Simulation summary

Task: estimate the LAK on r2SCAN geometries result for an In atom (bonded to 6 O; 2.58 Å from the defect) at interstitial H (charge -1; as a hydroxyl; nearest metals In at 2.4 Å, In at 2.6 Å, Zn at 2.7 Å, Zn at 2.7 Å and In at 2.8 Å) in amorphous In-Zn oxide (In:Zn = 2:1) (remark: such values missed their lab check, which had only other elements; a learned potential made the glass; it may ionize in a larger cell; metals trap two of the electrons, and in HSE06 such forms are almost never as stable as charge +1).
Answer: ¹¹⁵In quadrupolar coupling constant C_Q 148 MHz

Q: What does DFT-r2SCAN give for an In atom (bonded to 5 O; 3.62 Å from the defect) at interstitial H (charge +1; as a hydroxyl; nearest metals In at 2.5 Å, In at 2.6 Å, In at 2.6 Å, In at 3.0 Å and In at 3.4 Å) in am-In$_{2}$O$_{3}$ (remark: such values missed their lab check, which had only other elements; a learned potential made the glass)?
A: The ¹¹⁵In quadrupolar coupling constant C_Q is 247 MHz and the EFG asymmetry parameter η is 0.68.

Q: What does LAK on r2SCAN geometries give for an In atom (bonded to 4 O; 4.00 Å from the defect) at interstitial H (charge -1; as H on metal; nearest metals Zn at 1.6 Å, Zn at 1.7 Å, Ga at 3.0 Å, Ga at 3.1 Å and Zn at 3.6 Å) in amorphous indium gallium zinc oxide with an atomic ratio of In:Ga:Zn = 1:1:4 (remark: such values missed their lab check, which had only other elements; a learned potential made the glass; usually not the lowest form at this charge)?
A: The ¹¹⁵In quadrupolar coupling constant C_Q is 244 MHz.

Q: What does HSE06 on r2SCAN geometries give for an In atom (bonded to 4 O; to 5 O without the defect; 3.75 Å from the defect) at an O vacancy (charge +2; the missing O was bonded to 1 In and 2 Ga; nearest metals In at 1.9 Å, Ga at 2.5 Å, Ga at 2.6 Å, Ga at 3.0 Å and Ga at 3.3 Å) in amorphous indium gallium zinc oxide with an atomic ratio of In:Ga:Zn = 2:3:1 (remark: such values missed their lab check, which had only other elements; a learned potential made the glass)?
A: The ¹¹⁵In quadrupolar coupling constant C_Q is -269 MHz.

Q: What does HSE06 on r2SCAN geometries give for an In atom (bonded to 5 O; 3.02 Å from the defect) at interstitial H (charge +1; as a hydroxyl; nearest metals Zn at 2.5 Å, Zn at 2.5 Å, In at 2.7 Å, In at 2.7 Å and In at 2.8 Å) in amorphous ternary oxide containing indium and zinc in a mole ratio of 5 to 1 (remark: such values missed their lab check, which had only other elements; a learned potential made the glass)?
A: The ¹¹⁵In quadrupolar coupling constant C_Q is -257 MHz.

Q: What does HSE06 on r2SCAN geometries give for an In atom (bonded to 6 O; 3.90 Å from the defect) at an O vacancy (charge +2; the missing O was bonded to 3 Ga; nearest metals Ga at 2.2 Å, Ga at 2.5 Å, Ga at 2.6 Å, Ga at 2.8 Å and Ga at 3.1 Å) in amorphous ternary oxide containing indium and gallium in a mole ratio of 2 to 1 (remark: such values missed their lab check, which had only other elements; a learned potential made the glass; the structure isn't a minimum in HSE06; the sign means little, as η is near 1)?
A: The ¹¹⁵In quadrupolar coupling constant C_Q is -194 MHz.

Task: estimate the r2SCAN with semicore states result for an In atom (bonded to 5 O at 2.05 to 2.26 Å) in amorphous ternary oxide containing indium and gallium in a mole ratio of 1 to 5 (pristine structure from quench run 4) (remark: such values missed their lab check, which had only other elements; a learned potential made the glass).
Answer: ¹¹⁵In quadrupolar coupling constant C_Q -170 MHz

Task: estimate the LAK on r2SCAN geometries result for an In atom (bonded to 6 O; 2.95 Å from the defect) at interstitial H (charge -1; as a hydroxyl; nearest metals Zn at 2.4 Å, Zn at 2.5 Å, In at 2.7 Å, In at 2.9 Å and In at 3.0 Å) in amorphous indium gallium zinc oxide with an atomic ratio of In:Ga:Zn = 2:1:2 (remark: such values missed their lab check, which had only other elements; a learned potential made the glass; it may ionize in a larger cell; metals trap two of the electrons, and in HSE06 such forms are almost never as stable as charge +1; includes a lasting rearrangement of the glass).
Answer: ¹¹⁵In quadrupolar coupling constant C_Q 224 MHz

Task: estimate the LAK on r2SCAN geometries result for an In atom (neighbours O at 2.11, 2.14, 2.20, 2.21 and 2.39 Å; H at 1.85 Å; nearest metal Ga at 3.23 Å; 1.85 Å from the defect) at an O vacancy holding two H (charge 0; as two H on metals; the missing O was bonded to 3 In and 1 Ga; nearest metals Ga at 2.1 Å, In at 2.2 Å, In at 2.2 Å, In at 2.3 Å and In at 3.6 Å) in amorphous ternary oxide containing indium and gallium in a mole ratio of 3 to 1 (remark: such values missed their lab check, which had only other elements; a learned potential made the glass).
Answer: ¹¹⁵In quadrupolar coupling constant C_Q 197 MHz and EFG asymmetry parameter η 0.78

Task: estimate the LAK on r2SCAN geometries result for an In atom (bonded to 5 O; 2.64 Å from the defect) at an O vacancy (charge +2; the missing O was bonded to 2 In and 1 Zn; nearest metals In at 2.3 Å, Zn at 2.4 Å, In at 2.6 Å, Zn at 2.9 Å and In at 3.1 Å) in amorphous In-Ga-Zn oxide (In:Ga:Zn = 4:1:1) (remark: such values missed their lab check, which had only other elements; a learned potential made the glass).
Answer: ¹¹⁵In quadrupolar coupling constant C_Q -290 MHz

Q: What does DFT-r2SCAN give for an In atom (bonded to 5 O; 3.48 Å from the defect) at interstitial H (charge +1; as a hydroxyl; nearest metals In at 2.6 Å, In at 2.6 Å, Zn at 2.7 Å, In at 2.8 Å and In at 3.3 Å) in amorphous In-Ga-Zn oxide (In:Ga:Zn = 10:1:1) (remark: such values missed their lab check, which had only other elements; a learned potential made the glass)?
A: The ¹¹⁵In quadrupolar coupling constant C_Q is 280 MHz and the EFG asymmetry parameter η is 0.57.

Task: estimate the HSE06 on r2SCAN geometries result for an In atom (bonded to 5 O; 2.46 Å from the defect) at interstitial H (charge +1; as a hydroxyl; nearest metals Zn at 2.2 Å, In at 2.5 Å, Zn at 2.5 Å, In at 2.5 Å and In at 2.6 Å) in amorphous In-Ga-Zn oxide (In:Ga:Zn = 5:1:6) (remark: such values missed their lab check, which had only other elements; a learned potential made the glass).
Answer: ¹¹⁵In quadrupolar coupling constant C_Q -166 MHz

Task: estimate the r2SCAN with semicore states result for an In atom (bonded to 6 O at 2.12 to 2.19 Å) in amorphous ternary oxide containing indium and gallium in a mole ratio of 1 to 2 (pristine structure from quench run 6) (remark: such values missed their lab check, which had only other elements; a learned potential made the glass).
Answer: ¹¹⁵In quadrupolar coupling constant C_Q 117 MHz

Task: estimate the LAK on r2SCAN geometries result for an In atom (bonded to 6 O; 3.55 Å from the defect) at an O vacancy holding one H (charge -1; as H on metal; the missing O was bonded to 4 Zn; nearest metals Zn at 1.7 Å, Zn at 1.8 Å, Zn at 1.9 Å, Zn at 2.1 Å and Zn at 3.2 Å) in amorphous ternary oxide containing indium and zinc in a mole ratio of 1 to 5 (remark: such values missed their lab check, which had only other elements; a learned potential made the glass; it may ionize in a larger cell; metals trap two of the electrons, and in HSE06 such forms are almost never as stable as charge +1).
Answer: ¹¹⁵In quadrupolar coupling constant C_Q 205 MHz

Task: estimate the LAK on r2SCAN geometries result for an In atom (bonded to 5 O at 2.06 to 2.28 Å) in amorphous indium gallium zinc oxide with an atomic ratio of In:Ga:Zn = 3:1:1 (pristine structure from quench run 6) (remark: such values missed their lab check, which had only other elements; a learned potential made the glass).
Answer: ¹¹⁵In quadrupolar coupling constant C_Q -298 MHz

Q: What does DFT-r2SCAN give for an In atom (bonded to 5 O; 3.76 Å from the defect) at an O vacancy (charge 0; the missing O was bonded to 2 In and 1 Ga; nearest metals Ga at 1.6 Å, In at 2.0 Å, In at 2.3 Å, In at 3.6 Å and In at 3.7 Å) in amorphous ternary oxide containing indium and gallium in a mole ratio of 1 to 1 (remark: such values missed their lab check, which had only other elements; a learned potential made the glass; the sign means little, as η is near 1)?
A: The ¹¹⁵In quadrupolar coupling constant C_Q is 147 MHz and the EFG asymmetry parameter η is 0.90.